| crystal | system | method | remark | thermochemical threshold Eth(0 K) [eV] |
|---|---|---|---|---|
| gas-phase dissociative ionization e⁻ + MoCl2(PMe3)2 → MoCl2(PMe3) + PMe3⁺ + 2 e⁻ | - | r2SCAN-D4//ωB97X-D3(BJ) | not checked against measurements; a ground state's spin is unsure | 8.98 |
| gas-phase ion-pair dissociation e⁻ + MoSF4 → MoF4⁺ + S⁻ + e⁻ | - | ωB97M-V//ωB97X-D3(BJ) | not checked against measurements; unsure, as CCSD(T) disagrees | 10.86 |
| dissociative ionization of gaseous GeCl(NH2)2 into Ge(NH2)2 + Cl⁺ + 2 e⁻ by electron impact | - | r2SCAN-D4//ωB97X-D3(BJ) | not checked against measurements | 15.25 |
| gas-phase ion-pair formation e⁻ + Si(SiMe3)F2 → SiF2⁻ + SiMe3⁺ + e⁻ | - | B2GP-PLYP-D3(BJ)//ωB97X-D3(BJ) | not checked against measurements | 7.33 |
| gas-phase dissociative ionization e⁻ + TaCl(OMe) → TaCl + OCH3⁺ (rearranged) + 2 e⁻ | - | PBE0-D3(BJ)//ωB97X-D3(BJ) | not checked against measurements; a ground state's spin is unsure | 12.72 |
| gas-phase dissociative ionization e⁻ + SnPhCl3 → SnPhCl2 + Cl⁺ + 2 e⁻ | - | ωB97M-V//ωB97X-D3(BJ) | not checked against measurements | 16.75 |
| gas-phase dissociative ionization e⁻ + BMe2(SMe) → BMe2 + SMe⁺ + 2 e⁻ | - | r2SCAN-D4//ωB97X-D3(BJ) | not checked against measurements | 13.43 |
| gas-phase EI fragmentation of (LiI)2 giving [LiI]⁺ + LiI + 2e⁻ | - | r2SCAN-D4//ωB97X-D3(BJ) | not checked against measurements | 10.09 |
| the gas-phase dissociative electron attachment e⁻ + Li(OH) → Li⁻ + OH | - | B2GP-PLYP-D3(BJ)//ωB97X-D3(BJ) | not checked against measurements | 3.89 |
| process e⁻ + TiF(OH)2 → TiF(OH) + OH⁻ (dissociative attachment, gas phase) | - | CCSD(T)//ωB97X-D3(BJ) | not checked against measurements | 3.53 |
| gas-phase dissociative ionization e⁻ + isoprene → CH2CHC(CH2)2 + H⁺ + 2 e⁻ | parent molecule: 2-methyl-1,3-butadiene | PBE0-D3(BJ)//ωB97X-D3(BJ) | - | 17.30 |
| gas-phase ion-pair formation e⁻ + Ag(dmae) → Ag⁻ + dmae⁺ (rearranged) + e⁻ | dmae: 2-dimethylaminoethoxo | r2SCAN-D4//ωB97X-D3(BJ) | not checked against measurements | 5.91 |
| gas-phase dissociative electron attachment e⁻ + Si(SiMe3)Cl3 → Si(SiMe3)Cl2⁻ + Cl | - | ωB97M-V//ωB97X-D3(BJ) | not checked against measurements | 2.43 |
| the gas-phase dissociative electron attachment e⁻ + RuClBr2 → RuBr2⁻ + Cl | - | ωB97M-V//ωB97X-D3(BJ) | not checked against measurements | -0.51 |
| the gas-phase ion-pair formation e⁻ + CoCl(NH2) → Co(NH2)⁺ + Cl⁻ + e⁻ | - | ωB97M-V//ωB97X-D3(BJ) | not checked against measurements | 8.18 |
| gas-phase dissociative electron attachment e⁻ + AlH2(iPr) → AlH(iPr)⁻ + H | - | ωB97M-V//ωB97X-D3(BJ) | not checked against measurements | 2.54 |